Calculated properties

Q: What does transition-state theory on r2SCAN+rVV10 give for the reaction O-H* + TaCl5 → O-TaCl4* + HCl (first ligand exchange) on hydroxylated (101) surface of α-cristobalite SiO2, 4.9 OH nm⁻², all single silanols (1.63 nm² slab cell) (remark: this method missed its lab check on barriers; the products lie above the transition state)?
A: The log10 of the rate constant of crossing the barrier in s⁻¹ (from the adsorbed state, 100 °C) is 6.6, the log10 of the rate constant of crossing the barrier in s⁻¹ (from the adsorbed state, 200 °C) is 7.8, the log10 of the rate constant of crossing the barrier in s⁻¹ (from the adsorbed state, 300 °C) is 8.6 and the log10 of the rate constant of crossing the barrier in s⁻¹ (from the adsorbed state, 400 °C) is 9.1.

Task: estimate the r2SCAN+rVV10 result for C-doped polar orthorhombic HfO2 (Pca2₁) with C on 6.25% of cation sites (0 GPa, Hf30C2O64 quasirandom supercell, single configuration, single domain, 1-axis on the long axis, 3-axis on the polarization vector as defined from cubic fluorite) (remark: not checked against measurements).
Answer: piezoelectric constant e33 -0.73 C/m², piezoelectric constant e31 -1.28 C/m², piezoelectric constant e32 -1.11 C/m², piezoelectric constant e15 -0.20 C/m² and piezoelectric constant e24 0.50 C/m²

Q: What does PBEsol give for polar orthorhombic (Pca21) Hf0.5Zr0.5O2 with Gd on 12.5% of the cation sites and Nb on 12.5% of the cation sites (0 GPa, Hf12Zr12Gd4Nb4O64 quasirandom supercell, single configuration, single domain, 1-axis on the long axis, 3-axis on the polarization vector as defined from cubic fluorite) (remark: not checked against measurements)?
A: The piezoelectric constant e33 is -1.85 C/m², the piezoelectric constant e31 is -2.14 C/m², the piezoelectric constant e32 is -1.89 C/m², the piezoelectric constant e15 is -0.32 C/m² and the piezoelectric constant e24 is 0.85 C/m².

Task: estimate the PBEsol on HSE06 geometries result for the N vacancy paired with H at an interstitial site in beta-trisilicon tetranitride (charge -1, spin 1/2, on the N site with 3 Si at a mean 1.74 Å, about C1 symmetry, nucleus: Si with 1 H at 1.71 Å and 3 N at 1.77 to 1.81 Å, 2.93 Å from the atom with the most spin) (remark: this charge is never the stable one).
Answer: net spin on the atom (in its Voronoi cell) 0.149 electrons

Q: What does r2SCAN give for the 15 O atoms (those within 4 Å of the defect) at an O vacancy holding one H (charge -1; as H on metal; the missing O was bonded to 1 In and 2 Ga; nearest metals Ga at 1.4 Å, In at 1.9 Å, Ga at 2.1 Å, In at 3.4 Å and Ga at 3.5 Å) in amorphous InGaZnO_x (In/Ga/Zn molar ratio 1/4/1) (remark: not checked against measurements; a learned potential made the glass; metals trap two of the electrons, and in HSE06 such forms are almost never as stable as charge +1; without the cell's charged background, about 0.2 eV higher per unit of positive charge)?
A: The mean initial-state O 1s binding-energy shift (relative to the same atoms without the defect) is -0.22 eV.

Task: estimate the r2SCAN result for Ti migration by the interstitial mechanism in CuAu-I ordered InGaAs2 in P-4m2 (an ordered alloy, path: the lowest for long-range travel within one plane, charge +2) (remark: a rival form or path lies close; not checked against measurements).
Answer: migration barrier at a hydrostatic volume change of -1.5% 0.992 eV, migration barrier at a hydrostatic volume change of +1.5% 0.845 eV, migration barrier at -2% biaxial strain in the (001) plane 0.992 eV, migration barrier at +2% biaxial strain in the (001) plane 0.858 eV, migration barrier at -1% strain under uniaxial stress along [100] of the tetragonal cell in the most favourable orientation 0.938 eV and migration barrier at +1% strain under uniaxial stress along [100] of the tetragonal cell in the most favourable orientation 0.905 eV

Q: What does PBE0-D3(BJ)//ωB97X-D3(BJ) give for the gas-phase reaction C6H5NH2 + cyclo[OSiH2OSiH2OSiH2OSiH2] → C6H5NHSiH2OSiH2OSiH2OSiH2OH (second reactant: a molecular model of a siloxane ring of four Si; surface modeled: silica) (remark: not checked against measurements)?
A: The reaction enthalpy at 298 K is 15.3 kJ/mol.

Q: What does scalar-relativistic LDA give for the Cs + Tl system (two neutral atoms in free space) (CM-frame energies, classical scattering off the repulsive wall of the lowest electronic state found) (remark: not checked against measurements)?
A: The momentum-transfer cross section (at 100 eV) is 6.26 Å², the momentum-transfer cross section (at 300 eV) is 4.04 Å², the momentum-transfer cross section (at 1000 eV) is 2.35 Å² and the momentum-transfer cross section (at 3000 eV) is 1.31 Å².

Task: estimate the r2SCAN ΔSCF on r2SCAN+rVV10 geometries result for an O atom (in CO; bonded to C) of the adsorbed product of the step CoCp(CO)2 → Co(C5H5)(CO)* + CO* on clean Rh(111) (θ = 1.01 nm⁻²) (remark: its lab check passed, but had no case like this; the product may have lower forms).
Answer: core-level O 1s binding energy (from the Fermi level, calibrated to one measured line) 530.41 eV

Q: What does HSE06 on r2SCAN+rVV10 geometries give for a Janus WSSe monolayer (S-W-Se, Se facing up) on a single MoSe2 layer in AbA CbC registry (site order bottom to top, uppercase = anion, coherently strained layers) (remark: not checked against measurements)?
A: The valence band maximum relative to the vacuum above (at Γ) is -4.951 eV, the share of the valence band maximum on layer 1 from the bottom is 50 %, the share of the valence band maximum on layer 2 from the bottom is 50 %, the conduction band minimum relative to the vacuum above (at K) is -3.447 eV, the share of the conduction band minimum on layer 1 from the bottom is 0.00 % and the share of the conduction band minimum on layer 2 from the bottom is 100 %.

Q: What does rev-vdW-DF2//r2SCAN+rVV10 give for the etch step (*Si)(*SiH)SiF2 → the surface without it + SiF2(g) (SiF2 leaving; once the site has reacted with 1 HF) on hydrogen-terminated silicon (110) with one Si-H bond per top-layer atom (periodic slab with a lateral area of 1.25 nm²) (remark: not checked against measurements)?
A: The reaction energy (to the adsorbed products, before desorption) is 1.26 eV.

Q: What does DD-PBE0 on HSE06 geometries give for O-site N in zircon (ZrSiO4) (charge 0, spin 1/2, about Cs symmetry, nucleus: Si with 3 O at 1.62 Å and 1 N at 1.71 Å, 1.71 Å from the atom with the most spin)?
A: The net spin on the atom (in its Voronoi cell) is 0.014 electrons.

Q: What does transition-state theory on RPBE//r2SCAN+rVV10 give for the etch step (*C)3Si(OH) + HF(g) + HF(g) → (*C)3SiF + HF(g) + H2O(g) (HF replacing OH, with a second HF as the proton's relay) on 4H-SiC(0001), with one OH on each top Si atom (0.98 nm² cell) (remark: r2SCAN+rVV10 missed its lab check on barriers; on the hexagonally stacked one of this polytype's two terraces)?
A: The log10 of the rate constant of crossing the barrier in s⁻¹ (from the adsorbed state, 25 °C) is -27.1, the log10 of the rate constant of crossing the barrier in s⁻¹ (from the adsorbed state, 250 °C) is -10.6 and the log10 of the rate constant of crossing the barrier in s⁻¹ (from the adsorbed state, 600 °C) is -2.0.

Q: What does HSE06 give for interstitial B in wurtzite AlN in P63mc (in the lowest form on its migration path) (remark: not checked against measurements)?
A: The relaxation volume (charge +3, Fermi level at the valence band top) is 8.6 Å³ and the relaxation volume (charge +3, Fermi level at the conduction band bottom) is 29.6 Å³.

Q: What does r2SCAN+rVV10 give for MoO2Cl2 adsorbed on a full inhibitor layer of bis(dimethylamino)dimethylsilane (bound by SiMe2(NMe2)2 + H* → SiC4H12N* + C2H7N; 1.8 per nm²), less one molecule per cell, on non-crystalline Al2O3 with 7.2 surface OH groups per square nanometer (lateral cell area: 1.11 nm²) (remark: not checked against measurements; includes a rearrangement of the surface; one patch of a glass that a learned potential made; the slab has a lower form)?
A: The molecular adsorption energy (negative if bound) is -1.45 eV.

Q: What does optB88-vdW//rev-vdW-DF2 give for SiOC(CH3)(CHC(CH3)(O)) adsorbed on Ru(0001) (remark: the same calculation in rev-vdW-DF2 missed its lab check; some starts fell apart, so it may be short-lived)?
A: The formation energy (against CH4(g), H2O(g), SiH4(g) and H2(g)) is 2.45 eV.

Q: What does HSE06 (relaxed in HSE06) give for N on O's site in amorphous InGaZnO4 of low density (5.53 g/cm³) (mean over sites, Fermi level at the conduction band minimum, against ½N2 and ½O2) (remark: a learned potential made the glass; not checked against measurements, and a related check on crystals missed)?
A: The formation energy (charge +1) is 5.51 eV, the formation energy (charge 0) is 4.67 eV and the formation energy (charge -1) is 3.73 eV.

Q: What does RPBE on rescaled r2SCAN geometries give for an unsupported (10-10) film with a thickness of 0.84 nm, made of hexagonal molybdenum monophosphide in P-6m2 (6 atomic planes, different top and bottom terminations (top: P), ordered array of 9.7 N adatoms per nm² on the upper surface) (remark: this method missed its lab check on elements' work functions)?
A: The work function (mean of the top and bottom faces) is 4.49 eV.

Task: estimate the PBEsol on rescaled r2SCAN geometries result for a free-standing 1.02 nm thick (100) film of Al3Sc in Pm-3m (5 atomic layers, both faces Al-terminated, with 6 F atoms/nm² adsorbed in an ordered layer on the top face, 300 K, current along [010]) (remark: not checked against measurements).
Answer: ballistic conductance per width 5.66 G₀/nm, ballistic conductance per cross-sectional area 0.431 ×10¹⁵ S/m², ratio to the bulk's ballistic conductance per area 0.737, ratio to the bulk's conductivity (at the same constant relaxation time) 0.483 and ratio to the clean film's ballistic conductance (along the same crystal direction) 0.820

Task: estimate the LAK on r2SCAN geometries result for an H atom (neighbours Ga at 1.65 Å (which has 4 O), Zn at 2.05 Å (4 O); nearest O at 2.65 and 2.68 Å) at interstitial H (charge -1; as H on metal; nearest metals Ga at 1.6 Å, Zn at 2.0 Å, Ga at 2.6 Å, Ga at 2.9 Å and Ga at 3.0 Å) in amorphous InGaZnO_x (In/Ga/Zn molar ratio 1/3/2) (remark: such values missed their lab check, which had only other elements; a learned potential made the glass; usually not the lowest form at this charge).
Answer: quadrupole coupling C_Q of ²H 0.055 MHz and field-gradient asymmetry η 0.15

Q: What does RPBE give for the Σ29 (423)[11-2] symmetric tilt grain boundary in bcc W (remark: the same calculation in r2SCAN missed its lab check)?
A: The grain boundary energy is 2.406 J/m².

Task: estimate the r2SCAN+rVV10 result for the etch step CH3F(g) → CH3 (on 1 O) + F (on 1 Ti) (CH3F breaking its C-F bond) on tetragonal SrTiO3(001) (clean, TiO2-terminated) (lateral cell area of 1.21 nm²).
Answer: Bader charge of the reacting Ti atom at the transition state 2.36 e, Bader charge of the reacting O atom at the transition state -1.18 e, Bader charge of the reacting C atom at the transition state 0.15 e and Bader charge of the reacting F atom at the transition state -0.65 e

Task: estimate the r2SCAN ΔSCF on r2SCAN+rVV10 geometries result for a C atom (bonded to 2 H and O, and to 2 Ru of the surface) of intact adsorbed HCHO on pristine RuAl(110) (θ = 1.00 nm⁻²) (remark: its lab check passed, but had no case like this).
Answer: core-level C 1s binding energy (from the Fermi level, calibrated to one measured line) 285.57 eV

Task: estimate the harmonic transition-state theory on optB88-vdW//rev-vdW-DF2 result for the reaction Al(N(CH3)2)2(CH3)* → Al(N(CH3)2)(CH3)* + N(CH3)2* on Al-terminated Al3Ta(110) (remark: the same calculation in rev-vdW-DF2 missed its lab check on barriers).
Answer: log10 of the forward rate constant in s⁻¹ (200 °C) 3.8, log10 of the forward rate constant in s⁻¹ (300 °C) 5.5, log10 of the forward rate constant in s⁻¹ (400 °C) 6.6, log10 of the backward rate constant in s⁻¹ (300 °C, per site at unit coverages) 6.8 and log10 of the reaction probability per collision from the gas (300 °C) 0.0